orthorhombic YAlO3(100) covered by Ruddlesden-Popper Ba2ZrS4(001) was studied in r2SCAN+rVV10, where its work of separation equals 1.26 J/m², its shortest distance across equals 2.56 Å and its interface dipole equals -0.909 eV. Within DFT-r2SCAN, InNbO3 (indium niobium oxide) [No. 148] is found to have a work of adhesion to Pd(001) by r2SCAN of 1.40 J/m², an energy of the interface with Pd(001) by r2SCAN of 0.38 J/m² and a wetting ratio with Pd(001) by r2SCAN of 0.40. Within DFT-HSE06, BaSnS3 (barium tin sulfide) [No. 14] is found to have a calculated band gap of 3.1 eV. Within r2SCAN+rVV10 with HSE06 band edges, trigonal Sm2O2S(0001) with a cubic ScPt(111) overlayer (remark: this method failed a lab check: a barrier's change between two metals on one substrate; 4f levels left out) is found to have an electron barrier of 0.904 eV and a hole barrier of 3.03 eV. Within r2SCAN+rVV10, cubic Cu3NbS4(100) covered by tetragonal Cu2ZnGeS4(001) is found to have a shortest distance across of 2.25 Å. Within r2SCAN+rVV10 with HSE06 band edges, the hexagonal MoS2(0001)/cubic GaP(110) heterointerface is found to have a valence offset (film less substrate) of 0.192 eV and a conduction offset (film less substrate) of -0.574 eV. Within r2SCAN+rVV10, SiC(111)B [F-43m] covered by orthorhombic KCuO2(110) is found to have a work of separation of 1.93 J/m², a shortest distance across of 1.51 Å and an interface dipole of -2.48 eV. Within r2SCAN+rVV10 with HSE06 band edges, Fm-3m Au(111) on R-3c NaNO3(0001) (remark: this method failed a lab check: a barrier's change between two metals on one substrate) is found to have an electron barrier of 1.43 eV and a hole barrier of 3.70 eV. Within DFT-r2SCAN, a ZrN/GaAs(001) Schottky junction is found to have an interface energy of 1.37 J/m². Within DFT-r2SCAN, a (100) slab of L12 AuCu3 is found to have a surface energy of 1.5 J/m². I-42d CuBSe2(101) on Fd-3m Ge(110) was studied in r2SCAN+rVV10, where its work of separation equals 1.09 J/m², its shortest distance across equals 2.26 Å and its interface dipole equals -0.0435 eV. Within DFT-r2SCAN, Li2SiS3 [No. 36] is found to have a formation energy of -1.2 eV per atom. orthorhombic BaSiN2(010) covered by tetragonal Sn(100) was studied in r2SCAN+rVV10 (remark: this method failed a lab check: work of separation), where its work of separation equals 0.580 J/m². D03 LaMg3(110) covered by tetragonal Sn(101) was studied in r2SCAN+rVV10, where its work of separation equals 1.79 J/m², its shortest distance across equals 2.95 Å and its contact potential equals 0.561 eV. Within r2SCAN+rVV10, hexagonal LaZn5(11-21) covered by D0a TaNi3(010), coincidence cell 3 is found to have a work of separation of 3.76 J/m², a shortest distance across of 2.34 Å and a contact potential of 0.873 eV. hexagonal Ru(10-11) covered by tetragonal TiAl(101), coincidence cell 2 was studied in r2SCAN+rVV10, where its work of separation equals 5.66 J/m², its shortest distance across equals 2.47 Å and its contact potential equals -0.644 eV.